Simulation summary

HSE06 gives BaSiO3 (#19) (ε_biax = +2.4% in the (001) plane) a photon energy at which the absorption coefficient reaches 10 μm⁻¹ of 7.360 eV, an optical reflectivity at a wavelength of 589 nm of 6.186 %, a real part of the complex refractive index at 589 nm of 1.662, an extinction coefficient κ (λ = 589 nm) of 0.000, a real part of the complex refractive index at 193 nm of 1.903 and an extinction coefficient κ (λ = 193 nm) of 0.004. Experimentally, unstrained BaSiO3 (P212121) has a refractive index of 1.67.

PET-OMat-S (machine-learned potential) predicts that Li2SiSeO6 (#146) has a C44 of 14.00 GPa and a VRH Poisson's ratio of 0.282.

optPBE-vdW gives Zr6O3N (R32) (R32 order with 50% unlike pairs) (remark: doubtful: it includes the strain energy of another functional's geometry) an energy relative to the R3 ordering of 4.214 meV/atom.

PET-OMat-S (machine-learned potential) predicts that CoCu2Ni2 (I4mm) has a C44 of 109.4 GPa, a VRH Poisson's ratio of 0.317, a v_L (polycrystal) of 5.515 km/s, a shear sound speed (polycrystalline) of 2.853 km/s and a Θ_D (elastic) of 425.6 K.